Calculated properties

Crystal; Space group; System; Functional; Result
BeCdZn2Se4; R3m; -; r2SCAN+D3(BJ)-ATM+SOC; average volume per atom 22.5 Å³/atom
AlAgZr; P-6m2; uniaxial [0001] strain of +1.5%; AM05; average volume per atom 18.3 Å³/atom
HfGaInMgO6; R3; -; r2SCAN+D3(BJ); "one-third of the trace of the high-frequency dielectric tensor 4.010; long-wavelength refractive index n∞ averaged over polarisation directions 2.003; double refraction (ne − no) -0.048"
VSc3N4; Cmmm; -; AM05; total magnetic moment per atom 0.10 μ_B/atom